1. MoTa$_2$W$_3$ (Cmm2): hybrid DFT (HSE06) D(E) averaged from about 0.2 eV below to about 0.2 eV above E$_F$ 0.458 states/eV per atom
2. HfMoPdTi (P4mm): DFT-PBEsol D(E) averaged from about 0.2 eV below to about 0.2 eV above E$_F$ 0.669 states/eV per atom, mean Fermi velocity ⟨v$_F$⟩ 3.634 10⁵ m/s, Hill-averaged shear modulus G$_H$ 59.98 GPa, isotropic Young's modulus in the Voigt–Reuss–Hill (VRH) scheme 161.3 GPa, C$_{11}$ 267.4 GPa, C$_{12}$ 138.6 GPa